Simulation summary

We ran r2SCAN on F at the Σ17 (410)[001] symmetric tilt grain boundary in fcc Cu (1.26 solute atoms per nm²) (remark: this method missed its lab check) and found that its minimum segregation energy over all sites, relative to the most stable bulk Cu site (negative if bound) is -1.17 eV.